First-principles data

RPBE on rescaled r2SCAN geometries run on single C atom inserted into amorphous Ru70Ta30, in one cell, at the most stable site, with nearby atoms Ru 2.07, Ru 2.09, Ru 2.14, Ru 2.19, Ta 2.31, Ta 2.35, Ta 2.43 Å away, without zero-point energy (remark: not checked against measurements; a learned potential made the glass) finished: dissolution energy at the most stable site, per atom, with diamond as reference = 0.07 eV
PBEsol on rescaled r2SCAN geometries run on single B atom inserted into amorphous Ti35Si22N43, in one cell, at the most stable site, with nearby atoms N 1.46, Ti 2.08, Ti 2.37, Ti 2.47 Å away, without zero-point energy (remark: not checked against measurements; a most stable site has a host atom moved to another place, and a lower one may have been missed; a learned potential made the glass) finished: solution energy at the most stable site per atom, relative to α-rhombohedral B = -0.30 eV
RPBE on rescaled r2SCAN geometries run on single C atom inserted into amorphous MoN, zero-point energy omitted, average of the model structures (remark: not checked against measurements; a most stable site has a host atom moved to another place, and a lower one may have been missed; a learned potential made the glass) finished: dissolution energy at the most stable site, per atom, with diamond as reference = 0.21 eV
PBEsol on rescaled r2SCAN geometries run on single N atom inserted into amorphous Ti35Al15N50, in one cell, at the most stable site, with nearby atoms Al 1.98, Al 2.01, Ti 2.13, Ti 2.38, Ti 2.46, Ti 2.69, Ti 2.70 Å away, without zero-point energy (remark: not checked against measurements; a learned potential made the glass) finished: E_sol (most stable site, per atom, vs. N2 gas) = -1.92 eV
RPBE on rescaled r2SCAN geometries run on an extra O atom in amorphous TaB2, in one cell, at the most stable site, with nearby atoms B 1.43, Ta 2.07, Ta 2.12, Ta 2.31 Å away, without zero-point energy (remark: not checked against measurements; a learned potential made the glass) finished: solution energy E_s per dissolved atom at the energetically preferred site, from O2 gas (spin S = 1) = -1.89 eV
PBEsol on rescaled r2SCAN geometries run on an extra F atom in amorphous Cu50Ta50, in one cell, at the most stable site, with nearby atoms Ta 2.14, Ta 2.17, Ta 2.24, Ta 2.53 Å away, without zero-point energy (remark: not checked against measurements; a learned potential made the glass) finished: E_sol (most stable site, per atom, vs. F2 gas) = -2.03 eV
r2SCAN run on single O atom inserted into amorphous Cu50Ta50, single cell, lowest-energy site, Ta neighbors at 2.02, 2.05, 2.09 and 2.11 Å, no ZPE (remark: not checked against measurements; a learned potential made the glass) finished: solution energy E_s per dissolved atom at the energetically preferred site, from O2 gas (spin S = 1) = -4.08 eV
PBEsol on rescaled r2SCAN geometries run on single C atom inserted into amorphous Ru80P20, one cell, lowest-energy site, Ru neighbor distances 2.00, 2.01, 2.02, 2.08, 2.10, 2.24 Å, no zero-point correction (remark: not checked against measurements; a learned potential made the glass) finished: dissolution energy at the most stable site, per atom, with diamond as reference = 0.42 eV